Calculated properties

LiSbS2 [C2/c], -0.8% [010] uniaxial strain by GGA-PBEsol (remark: doubtful) -> average nearest-neighbor distance 2.620 Å, minimum first-shell distance around Sb 2.604 Å, d_max from Sb to its first coordination shell 2.756 Å
LuAl3O6 [R3], biaxially strained by +2.25% in the (11-20) plane, cell otherwise fixed by GGA-PBE -> average nearest-neighbor distance 1.938 Å, minimum first-shell distance around Lu 2.154 Å, d_max from Lu to its first coordination shell 2.391 Å
WMoO6 [Pm], [100], [010] shear strain component = +0.75% by rev-vdW-DF2 -> average nearest-neighbor distance 1.788 Å, minimum first-shell distance around W 1.713 Å, d_max from W to its first coordination shell 2.037 Å
AuO2F6 [P-1], -3% strain along [100], no Poisson relaxation by r2SCAN+D3(BJ) -> average nearest-neighbor distance 1.750 Å, minimum first-shell distance around Au 1.914 Å, d_max from Au to its first coordination shell 1.921 Å
LaHf2TaO8 [I-4], same cell size and shape as LuHf2TaO8 by r2SCAN meta-GGA -> average nearest-neighbor distance 1.989 Å, La-site bond length averaged over the 8 nearest neighbours 2.367 Å
CsKAgGaCl6 [P42/mmc], same cell size and shape as CsKAgInCl6 by GGA-PBEsol -> average nearest-neighbor distance 2.680 Å, Ga-site bond length averaged over the 6 nearest neighbours 2.425 Å
La2Al3In [Pmm2], biaxially strained by +2% in the (001) plane, cell otherwise fixed by GGA-PBEsol -> average nearest-neighbor distance 2.896 Å, minimum first-shell distance around In 2.767 Å, d_max from In to its first coordination shell 2.781 Å
tungsten(IV) selenide, sheet by GGA-PBE -> average nearest-neighbor distance 2.548 Å, vertical distance between the top and bottom atoms 3.358 Å, lattice constant a 3.319 Å, Se-site bond length averaged over the 3 nearest neighbours 2.548 Å
zirconium mononitride [P63/mmc], biaxially strained by +1.6% in the (0001) plane, cell otherwise fixed by GGA-PBEsol -> average nearest-neighbor distance 2.302 Å, minimum first-shell distance around Zr 2.302 Å, d_max from Zr to its first coordination shell 2.302 Å
copper(I) chromite [C2/m], biaxially strained by +1% in the (001) plane, cell otherwise fixed by GGA-PBEsol -> average nearest-neighbor distance 1.880 Å, minimum first-shell distance around Cr 1.981 Å, d_max from Cr to its first coordination shell 1.984 Å
Hf2GeSi3 [C2], same cell size and shape as Ti2GeSi3 by GGA-PBEsol -> average nearest-neighbor distance 2.535 Å, Hf-site bond length averaged over the 10 nearest neighbours 2.690 Å
WMoS2Te2, sheet, biaxial strain ε_∥ = +3% by r2SCAN meta-GGA -> average nearest-neighbor distance 2.523 Å, vertical distance between the top and bottom atoms 3.569 Å, minimum first-shell distance around Mo 2.459 Å, d_max from Mo to its first coordination shell 2.758 Å
Ge3SiO8 [Cmmm], biaxially strained by +3% in the (001) plane, cell otherwise fixed by GGA-PBEsol -> average nearest-neighbor distance 1.850 Å, minimum first-shell distance around Ge 1.884 Å, d_max from Ge to its first coordination shell 1.999 Å
LaYN2 [C2/m], [010], [001] shear strain component = +0.75% by GGA-PBE -> average nearest-neighbor distance 2.483 Å, minimum first-shell distance around La 2.538 Å, d_max from La to its first coordination shell 2.680 Å
Cs2TlBiBr6 [Fm-3m], biaxially strained by -2.25% in the (001) plane, cell otherwise fixed by GGA-PBE -> average nearest-neighbor distance 3.141 Å, minimum first-shell distance around Bi 2.844 Å, d_max from Bi to its first coordination shell 2.878 Å
cubic barium titanium oxide [Pm-3m], +2% strain along [111], no Poisson relaxation by GGA-PBE -> average nearest-neighbor distance 2.194 Å, minimum first-shell distance around O 2.030 Å, d_max from O to its first coordination shell 2.030 Å
MgCd2MnS4 [Pm], [100], [001] shear strain component = +1.8% by GGA-PBEsol -> average nearest-neighbor distance 2.433 Å, minimum first-shell distance around Cd 2.506 Å, d_max from Cd to its first coordination shell 2.525 Å
ScSbSe2Te2, sheet by GGA-PBE -> average nearest-neighbor distance 2.780 Å, vertical distance between the top and bottom atoms 3.766 Å, lattice constant a 3.807 Å, unit-cell parameter b 6.987 Å, Sb-site bond length averaged over the 6 nearest neighbours 2.850 Å
GeSnO2 [P21/m], same cell size and shape as CdSnO2 by rev-vdW-DF2 -> average nearest-neighbor distance 2.142 Å, Ge-site bond length averaged over the 4 nearest neighbours 2.143 Å
Pt4SiGe3 [I4mm], same cell size and shape as Ni4SiGe3 by GGA-PBE -> average nearest-neighbor distance 2.376 Å, d_avg (Pt site to first-shell neighbours) 2.570 Å
LaAlSi [I41md], +2% biaxial strain in the (001) plane, other dimensions held by GGA-PBE -> average nearest-neighbor distance 2.734 Å, minimum first-shell distance around Al 2.463 Å, d_max from Al to its first coordination shell 2.514 Å
Fe4PbSi3 [R3], on the lattice of Fe4GeSi3 by DFT-LDA -> average nearest-neighbor distance 2.236 Å, Pb-site bond length averaged over the 13 nearest neighbours 2.587 Å
WMoS2Se2 [P-6m2], +1.5% strain along [1-100], no Poisson relaxation by PBE+D3(BJ) -> average nearest-neighbor distance 2.469 Å, minimum first-shell distance around Mo 2.515 Å, d_max from Mo to its first coordination shell 2.524 Å
tungsten telluride, sheet by GGA-PBE -> average nearest-neighbor distance 2.754 Å, vertical distance between the top and bottom atoms 3.730 Å, lattice constant a 3.509 Å, W-site bond length averaged over the 6 nearest neighbours 2.754 Å
TlGaSeTe [R3m], [1-100], [0001] shear strain component = +3.6% by PBE+D3(BJ) -> average nearest-neighbor distance 2.654 Å, minimum first-shell distance around Ga 2.566 Å, d_max from Ga to its first coordination shell 2.630 Å
ScFeRh [Imma], +3% biaxial strain in the (001) plane, other dimensions held by GGA-PBE -> average nearest-neighbor distance 2.661 Å, minimum first-shell distance around Fe 2.484 Å, d_max from Fe to its first coordination shell 2.580 Å
Mg4Se3S [Pm-3m], [001], [110] shear strain component = +3.6% by GGA-PBE -> average nearest-neighbor distance 2.719 Å, minimum first-shell distance around Se 2.719 Å, d_max from Se to its first coordination shell 2.719 Å
wurtzite gallium(III) antimonide [P63mc], biaxially strained by +3.6% in the (0001) plane, cell otherwise fixed by GGA-PBEsol -> average nearest-neighbor distance 2.691 Å, minimum first-shell distance around Sb 2.691 Å, d_max from Sb to its first coordination shell 2.715 Å
BaPbTiSnO6 [F-43m], +2.4% uniaxial strain along [001], other dimensions held by GGA-PBE -> average nearest-neighbor distance 2.185 Å, minimum first-shell distance around O 1.983 Å, d_max from O to its first coordination shell 2.133 Å
nickel monosilicide [Pmmn], +2.4% strain along [010], no Poisson relaxation by GGA-PBEsol -> average nearest-neighbor distance 2.339 Å, minimum first-shell distance around Ni 2.339 Å, d_max from Ni to its first coordination shell 2.674 Å
PdHg7 [Pmm2] by GGA-PBEsol (remark: doubtful) -> average nearest-neighbor distance 2.874 Å, unit-cell parameter b 4.642 Å
Nb2WMo2 [R-3m], biaxially strained by -3% in the (0001) plane, cell otherwise fixed by r2SCAN meta-GGA -> average nearest-neighbor distance 2.694 Å, minimum first-shell distance around Mo 2.684 Å, d_max from Mo to its first coordination shell 2.801 Å